First-principles data

[PBE0-D3(BJ)/SMD//B3LYP-D4] the aqueous cleavage of the Si-B bond of SiH2(OH)-BH3⁻ (a cluster model of boron-doped silicon) by NH2O⁻, 3 further explicit waters, etchant at 1 mol/L, direct path with no adduct (remark: this method missed its lab check; continuum solvation is poor at so high a charge): free energy of the pre-reaction complex with respect to the isolated reactants at 25 °C = 11.3 kJ/mol, relative Gibbs free energy of transition state 1 (H transfer, 25 °C, separated reactants = 0) = 116.9 kJ/mol, intermediate Gibbs free energy w.r.t. reactants at infinite separation (unbroken bond, 25 °C) = 73.4 kJ/mol, free-energy barrier height of TS2 vs. free reactants (Si–O made, Si–B broken), 25 °C = 79.8 kJ/mol, G_rel of the product complex (25 °C, reference: infinitely separated reactants) = -77.0 kJ/mol
[ωB97M-V/C-PCM//B3LYP-D4] oxidative attack of aqueous H₂O₂, accompanied by the F⁻ ion, on the Si–Ge bond of the SiGe model cluster SiH₃-GeH₃, 3 further explicit waters, etchant at 1 mol/L, its parts already together, multistep oxidation (remark: this method missed its lab check): free energy of the pre-reaction complex with respect to the isolated reactants at 25 °C = 32.7 kJ/mol, free energy of activation from the separated reactants to the first transition state at 25 °C (Si–O bond formation with 2 hydrogen transfers) = 72.8 kJ/mol, ΔG of the adduct intermediate with respect to the separate reactants at 25 °C = 62.2 kJ/mol, relative Gibbs energy of TS2 at 25 °C (forming Ge–O, breaking Si–Ge and O–O, transferring H, separated reactants = 0) = 95.1 kJ/mol, G_rel of the product complex (25 °C, reference: infinitely separated reactants) = -389.9 kJ/mol
[DLPNO-CCSD(T)/CBS//B3LYP-D4 plus ωB97M-V/SMD solvation] aqueous cleavage of the Si-O bond of Si(OH)F2-OH by HO2⁻ (keeping its O-O bond), 3 further explicit waters, etchant at 1 mol/L, associative path (remark: this method missed its lab check): free energy of the pre-reaction complex with respect to the isolated reactants at 25 °C = -31.8 kJ/mol, Gibbs free energy change at 25 °C from the separated reactants to transition state 1 (Si-O bond-forming step) = 10.9 kJ/mol, ΔG of the adduct intermediate with respect to the separate reactants at 25 °C = -36.2 kJ/mol, Gibbs free energy of TS2 (Si–O bond cleavage with H transfer) relative to the separated reactants at 25 °C = 42.3 kJ/mol, G_rel of the product complex (25 °C, reference: infinitely separated reactants) = -8.7 kJ/mol
[PBE0-D3(BJ)/SMD//B3LYP-D4] aqueous-phase HF attack cleaving the Sn–N linkage of the SnF₃-NHSn(OH)₃ cluster representing an oxidized tin nitride surface, 3 further explicit waters, etchant at 1 mol/L, a path on which the metal first binds the new group (remark: this method missed its lab check; includes the metal's uptake of water; the metal may hold too few waters; forms with a further bridge, which can be much lower, were left out): free energy of the pre-reaction complex with respect to the isolated reactants at 25 °C = -143.6 kJ/mol, free energy of activation from the separated reactants to the first transition state at 25 °C (Sn–F bond formation with 2 hydrogen transfers) = -83.1 kJ/mol, ΔG of the intermediate vs. separated reactants (bond intact, new ligand other than H2O on the metal, 25 °C) = -174.4 kJ/mol, G_rel of the product complex (25 °C, reference: infinitely separated reactants) = -186.0 kJ/mol
[LC-ωPBE-D3(BJ)/SMD//B3LYP-D4] the aqueous cleavage of the Si-Cl bond of Si(SiH3)3-Cl (a cluster model of silicon after a halogen's etch) by OH⁻, 4 further explicit waters, etchant at 1 mol/L, associative path (remark: this method missed its lab check): free energy of the pre-reaction complex with respect to the isolated reactants at 25 °C = 30.8 kJ/mol, ΔG of the adduct intermediate with respect to the separate reactants at 25 °C = 15.6 kJ/mol, G_rel of the product complex (25 °C, reference: infinitely separated reactants) = -72.3 kJ/mol
[LC-ωPBE-D3(BJ)/SMD//B3LYP-D4] aqueous-phase reaction of H2O with SiH₂(SiH₃)-SiH₃ (Si cluster model) that breaks the Si-Si bond, 6 further explicit waters, in pure water, direct path with no adduct (remark: this method missed its lab check): free energy of the pre-reaction complex with respect to the isolated reactants at 25 °C = 18.8 kJ/mol, free energy of the first TS referenced to the isolated reactants, Si-O forming, Si-Si breaking, 2 H transferred, T = 25 °C = 125.4 kJ/mol, Gibbs energy with respect to the infinitely separated reactants of the intermediate with the bond cleaved and a new group attached to the centre at 25 °C = 124.7 kJ/mol, G_rel of the product complex (25 °C, reference: infinitely separated reactants) = -32.0 kJ/mol
[r²SCAN-D4/SMD//B3LYP-D4] OH⁻-induced Ge–Ge cleavage of GeH₂(GeH₃)-GeH₃ in water (cluster model for Ge), no further explicit waters, etchant at 1 mol/L, associative path (remark: this method missed its lab check; with so few waters the separated reactants lie too high, so the etchant seems too reactive): free energy of the pre-reaction complex with respect to the isolated reactants at 25 °C = 16.9 kJ/mol, Gibbs free energy change at 25 °C from the separated reactants to transition state 1 (Ge-O bond-forming step) = 35.5 kJ/mol, free-energy difference at 25 °C (first intermediate, an adduct, minus separated reactants) = 27.7 kJ/mol, ΔG(separated reactants → TS2) for Ge–Ge bond cleavage at 25 °C = 57.2 kJ/mol, G(INT2) − G(separated reactants) at 25 °C (bond broken, new group on the center) = 21.0 kJ/mol, Gibbs energy ΔG of transition state 3 (hydrogen transfer step) with respect to infinitely separated reactants at 25 °C = 51.2 kJ/mol
[r²SCAN-D4/SMD//B3LYP-D4] Zr–O bond cleavage in Zr(OH)₃-OZr(OH)₃ (a cluster model of ZrO₂) by H₃PO₄ in aqueous solution, 4 further explicit waters, etchant at 1 mol/L, a path on which the metal first binds the new group (remark: this method missed its lab check; includes the metal's uptake of water; the metal may hold too few waters; forms with a further bridge, which can be much lower, were left out): free energy of the pre-reaction complex with respect to the isolated reactants at 25 °C = -116.3 kJ/mol, Gibbs free energy change at 25 °C from the separated reactants to transition state 1 (Zr-O bond-forming step) = -87.1 kJ/mol, relative Gibbs energy of intermediate 1 (bond intact, new group other than H2O on the metal center, 25 °C, separated reactants = 0) = -125.1 kJ/mol, Gibbs energy of the 2nd intermediate with respect to the infinitely separated reactants at 25 °C (bond retained, new group other than water coordinated to the metal) = -101.4 kJ/mol, Gibbs free energy of TS3 (Zr-O bond cleavage) relative to the separated reactants at 25 °C = -75.6 kJ/mol, G_rel of the product complex (25 °C, reference: infinitely separated reactants) = -107.5 kJ/mol
[ωB97M-V/SMD//B3LYP-D4] hydrolytic cleavage of the Si-O linkage of Si(CF₃)(OH)₂-OSiH₃ by H₃O⁺(aq) (cluster model, low-k film or silane monolayer), 3 further explicit waters, etchant at 1 mol/L, associative path (remark: this method missed its lab check; probably too high, as the hydronium must stay beside the bond): free energy of the pre-reaction complex with respect to the isolated reactants at 25 °C = 34.4 kJ/mol, Gibbs free energy change at 25 °C from the separated reactants to transition state 1 (Si-O bond-forming step) = 57.5 kJ/mol, free-energy difference at 25 °C (first intermediate, an adduct, minus separated reactants) = 52.7 kJ/mol, relative Gibbs energy of TS2 (hydrogen transfer, 25 °C, separated reactants as zero) = 75.1 kJ/mol, G_rel of intermediate 2 (adduct, 25 °C, reference: reactants at infinite separation) = 74.3 kJ/mol, ΔG(TS3, Si–O cleavage + H transfer) vs. separated reactants at 25 °C = 82.5 kJ/mol
[r²SCAN-D4/SMD//B3LYP-D4] aqueous cleavage of the Si-C bond of SiH-CH2 at a corner of the cage Si4(CH2)6, whose other corners bear H (a cluster model of SiC) by F⁻, 3 further explicit waters, etchant at 1 mol/L, associative path (remark: this method missed its lab check): free energy of the pre-reaction complex with respect to the isolated reactants at 25 °C = 33.5 kJ/mol, Gibbs free energy change at 25 °C from the separated reactants to transition state 1 (Si-F bond-forming step) = 130.7 kJ/mol, ΔG of the adduct intermediate with respect to the separate reactants at 25 °C = 119.6 kJ/mol, G_rel of the product complex (25 °C, reference: infinitely separated reactants) = 13.8 kJ/mol
[PBE0-D3(BJ)/SMD//B3LYP-D4] aqueous cleavage of the Si-O bond of Si(OH)3-OPO(OH)2 (a cluster model of phosphosilicate glass) by HF2⁻ with NH4⁺, 3 further explicit waters, etchant at 1 mol/L, its parts already together, associative path (remark: this method missed its lab check): free energy of the pre-reaction complex with respect to the isolated reactants at 25 °C = -35.6 kJ/mol, free energy of activation from the separated reactants to the first transition state at 25 °C (Si–F bond formation with 2 hydrogen transfers) = 3.4 kJ/mol, ΔG of the adduct intermediate with respect to the separate reactants at 25 °C = -31.4 kJ/mol, Gibbs free energy of TS2 (Si–O bond cleavage with H transfer) relative to the separated reactants at 25 °C = -21.4 kJ/mol, G_rel of the product complex (25 °C, reference: infinitely separated reactants) = -47.0 kJ/mol
[r²SCAN-D4/SMD//B3LYP-D4] aqueous cleavage of the Si-P bond of Si(OH)3-PH2 (a cluster model of phosphorus-doped silicon) by HF, 3 further explicit waters, etchant at 1 mol/L, associative path (remark: this method missed its lab check): free energy of the pre-reaction complex with respect to the isolated reactants at 25 °C = 13.8 kJ/mol, free energy of activation from the separated reactants to the first transition state at 25 °C (Si–F bond formation with 2 hydrogen transfers) = 54.9 kJ/mol, ΔG of the adduct intermediate with respect to the separate reactants at 25 °C = 29.0 kJ/mol, Gibbs free energy of TS2 (Si–P bond cleavage with H transfer) relative to the separated reactants at 25 °C = 39.5 kJ/mol, G_rel of the product complex (25 °C, reference: infinitely separated reactants) = -86.6 kJ/mol
[PBE0-D3(BJ)/SMD//B3LYP-D4] Zr-O bond scission of Zr(OSiH₃)₂(OH)-OSiH₃ by water in aqueous solution, as a cluster model of Zr silicate, 3 further explicit waters, in pure water, hydrolysis (remark: this method missed its lab check; includes the metal's uptake of water; the metal may hold too few waters; forms with a further bridge, which can be much lower, were left out): free energy of the pre-reaction complex with respect to the isolated reactants at 25 °C = -15.5 kJ/mol, ΔG(separated reactants → TS) at 25 °C for Zr–O rupture = 26.7 kJ/mol, G_rel of the product complex (25 °C, reference: infinitely separated reactants) = 2.0 kJ/mol
[r²SCAN-D4/SMD//B3LYP-D4] aqueous Ta-O scission with the HF/H₃O⁺ pair as the etchant (TaO(OH)₂-OTaO(OH)₂ cluster for Ta₂O₅), 3 further explicit waters, etchant at 1 mol/L, its parts already together, a path on which the metal first binds the new group (remark: this method missed its lab check; includes the metal's uptake of water; the metal may hold too few waters; forms with a further bridge, which can be much lower, were left out): free energy of the pre-reaction complex with respect to the isolated reactants at 25 °C = -108.5 kJ/mol
[r²SCAN-D4/SMD//B3LYP-D4] attack by H₂PO₄⁻(aq) on the SiON model cluster Si(NH₂)₃-OSiH₃ with rupture of the Si–O bond, 3 further explicit waters, etchant at 1 mol/L, associative path (remark: this method missed its lab check): free energy of the pre-reaction complex with respect to the isolated reactants at 25 °C = 4.7 kJ/mol, Gibbs free energy of the first transition state (Si-O bond formation and H transfer) relative to the separated reactants at 25 °C = 30.2 kJ/mol, free-energy difference at 25 °C (first intermediate, an adduct, minus separated reactants) = -24.3 kJ/mol, relative Gibbs energy of TS2 (hydrogen transfer, 25 °C, separated reactants as zero) = -16.4 kJ/mol, G_rel of intermediate 2 (adduct, 25 °C, reference: reactants at infinite separation) = -38.7 kJ/mol, ΔG(INT3, adduct) vs. separated reactants at 25 °C = -13.3 kJ/mol
[ωB97M-V/SMD//B3LYP-D4] the aqueous cleavage of the Si-O bond of SiF3-OSi(OH)3 (a cluster model of SiO2) by water, 6 further explicit waters, in pure water, associative path (remark: this method missed its lab check): free energy of the pre-reaction complex with respect to the isolated reactants at 25 °C = 6.1 kJ/mol, Gibbs free energy change at 25 °C from the separated reactants to transition state 1 (Si-O bond-forming step) = 12.6 kJ/mol, free-energy difference at 25 °C (first intermediate, an adduct, minus separated reactants) = -7.4 kJ/mol, G_rel of intermediate 2 (adduct, 25 °C, reference: reactants at infinite separation) = -10.4 kJ/mol, Gibbs energy ΔG of transition state 3 (hydrogen transfer step) with respect to infinitely separated reactants at 25 °C = 17.8 kJ/mol, ΔG(INT3, adduct) vs. separated reactants at 25 °C = 15.0 kJ/mol
[r²SCAN-D4/SMD//B3LYP-D4] cleavage of the Sn–O bond in the tin-oxo resist model cluster Sn(CH₃)(OH)₂-OSn(OH)₂CH₃ by aqueous HF, 3 further explicit waters, etchant at 1 mol/L, a path on which the metal first binds the new group (remark: this method missed its lab check; includes the metal's uptake of water; the metal may hold too few waters; forms with a further bridge, which can be much lower, were left out): free energy of the pre-reaction complex with respect to the isolated reactants at 25 °C = -28.1 kJ/mol, Gibbs free energy change at 25 °C from the separated reactants to transition state 1 (Sn-F bond-forming step) = -11.4 kJ/mol, ΔG of the intermediate vs. separated reactants (bond intact, new ligand other than H2O on the metal, 25 °C) = -57.2 kJ/mol, ΔG(isolated reactants → transition state 2) for cleavage of the Sn–O bond at 25 °C = -32.0 kJ/mol, G_rel of the product complex (25 °C, reference: infinitely separated reactants) = -41.2 kJ/mol
[LC-ωPBE-D3(BJ)/SMD//B3LYP-D4] H₃O⁺-mediated Si–O bond hydrolysis in Si(CH₃)(OH)₂–OSiH₃ (low-k SiCOH cluster model) in aqueous solution, 4 further explicit waters, etchant at 1 mol/L, associative path (remark: this method missed its lab check; probably too high, as the hydronium must stay beside the bond): free energy of the pre-reaction complex with respect to the isolated reactants at 25 °C = 23.6 kJ/mol, ΔG of the adduct intermediate with respect to the separate reactants at 25 °C = 81.6 kJ/mol, Gibbs free energy of TS2 (Si–O bond cleavage with H transfer) relative to the separated reactants at 25 °C = 83.3 kJ/mol, G_rel of the product complex (25 °C, reference: infinitely separated reactants) = 44.8 kJ/mol
[r²SCAN-D4/SMD//B3LYP-D4] the aqueous cleavage of the Si-O bond of SiF3-OSiF3 (a cluster model of SiO2) by water (helped by H3PO4), 3 further explicit waters, etchant at 1 mol/L, associative path (remark: this method missed its lab check): free energy of the pre-reaction complex with respect to the isolated reactants at 25 °C = 22.5 kJ/mol, Gibbs free energy change at 25 °C from the separated reactants to transition state 1 (Si-O bond-forming step) = 29.9 kJ/mol, free-energy difference at 25 °C (first intermediate, an adduct, minus separated reactants) = -0.2 kJ/mol, G_rel of intermediate 2 (adduct, 25 °C, reference: reactants at infinite separation) = -3.3 kJ/mol, ΔG(TS3, Si–O cleavage + H transfer) vs. separated reactants at 25 °C = 8.1 kJ/mol, G_rel of the product complex (25 °C, reference: infinitely separated reactants) = 4.8 kJ/mol
[LC-ωPBE-D3(BJ)/SMD//B3LYP-D4] NH₃-promoted aqueous-phase hydrolysis of the Si-Ge linkage in the SiH(OH)₂-GeH₃ cluster representing SiGe, 3 further explicit waters, etchant at 1 mol/L, associative path (remark: this method missed its lab check): free energy of the pre-reaction complex with respect to the isolated reactants at 25 °C = 12.3 kJ/mol, Gibbs free energy of the first transition state (Si-O bond formation and H transfer) relative to the separated reactants at 25 °C = 51.5 kJ/mol, free-energy difference at 25 °C (first intermediate, an adduct, minus separated reactants) = 40.5 kJ/mol, G(INT2) − G(separated reactants) at 25 °C (bond broken, new group on the center) = 12.9 kJ/mol, Gibbs energy ΔG of transition state 3 (hydrogen transfer step) with respect to infinitely separated reactants at 25 °C = 21.4 kJ/mol, G_rel of the product complex (25 °C, reference: infinitely separated reactants) = -72.3 kJ/mol
[ωB97M-V/SMD//B3LYP-D4] Ti-O bond-breaking reaction in wet etching of Ti silicate by aqueous HF (cluster model TiF₃-OSi(OH)₃), 3 further explicit waters, etchant at 1 mol/L, a path on which the metal first binds the new group (remark: this method missed its lab check; includes the metal's uptake of water; the metal may hold too few waters; forms with a further bridge, which can be much lower, were left out): free energy of the pre-reaction complex with respect to the isolated reactants at 25 °C = -35.8 kJ/mol, Gibbs free energy of the first transition state (Ti-F bond formation and H transfer) relative to the separated reactants at 25 °C = -4.7 kJ/mol, relative Gibbs energy of intermediate 1 (bond intact, new group other than H2O on the metal center, 25 °C, separated reactants = 0) = -42.0 kJ/mol, Gibbs energy of the 2nd intermediate with respect to the infinitely separated reactants at 25 °C (bond retained, new group other than water coordinated to the metal) = -54.0 kJ/mol, Gibbs free energy of TS3 (Ti-O bond cleavage) relative to the separated reactants at 25 °C = -13.2 kJ/mol, G_rel of the product complex (25 °C, reference: infinitely separated reactants) = -50.5 kJ/mol
[LC-ωPBE-D3(BJ)/SMD//B3LYP-D4] aqueous-phase Si–F scission of Si(OH)₃-F by the OH⁻ ion, no further explicit waters, etchant at 1 mol/L, associative path (remark: this method missed its lab check; with so few waters the separated reactants lie too high, so the etchant seems too reactive): free energy of the pre-reaction complex with respect to the isolated reactants at 25 °C = -65.7 kJ/mol, Gibbs free energy of the first transition state (Si-O bond formation and H transfer) relative to the separated reactants at 25 °C = -5.6 kJ/mol, ΔG of the adduct intermediate with respect to the separate reactants at 25 °C = -71.4 kJ/mol, ΔG(isolated reactants → transition state 2) for cleavage of the Si–F bond at 25 °C = -48.7 kJ/mol, G_rel of the product complex (25 °C, reference: infinitely separated reactants) = -69.1 kJ/mol
[r²SCAN-D4/SMD//B3LYP-D4] the aqueous cleavage of the Si-Si bond of SiH(SiH3)2-SiH3 (a cluster model of silicon) by OH⁻, 2 further explicit waters, etchant at 1 mol/L, associative path (remark: this method missed its lab check): free energy of the pre-reaction complex with respect to the isolated reactants at 25 °C = 29.4 kJ/mol, Gibbs free energy change at 25 °C from the separated reactants to transition state 1 (Si-O bond-forming step) = 40.9 kJ/mol, free-energy difference at 25 °C (first intermediate, an adduct, minus separated reactants) = 24.8 kJ/mol, ΔG(separated reactants → TS2) for Si–Si bond cleavage at 25 °C = 52.2 kJ/mol, G(INT2) − G(separated reactants) at 25 °C (bond broken, new group on the center) = 38.3 kJ/mol, Gibbs energy ΔG of transition state 3 (hydrogen transfer step) with respect to infinitely separated reactants at 25 °C = 30.8 kJ/mol
[PBE0-D3(BJ)/SMD//B3LYP-D4] acid hydrolysis of the Ta–N bond by aqueous H₃O⁺ in the TaO(OH)₂-NHTaO(OH)₂ cluster model of an oxidized tantalum nitride surface, 3 further explicit waters, etchant at 1 mol/L, hydrolysis (remark: this method missed its lab check; includes the metal's uptake of water; the metal may hold too few waters; forms with a further bridge, which can be much lower, were left out): free energy of the pre-reaction complex with respect to the isolated reactants at 25 °C = -102.0 kJ/mol, ΔG(separated reactants → TS) at 25 °C for Ta–N rupture = -56.9 kJ/mol, G_rel of the product complex (25 °C, reference: infinitely separated reactants) = -155.8 kJ/mol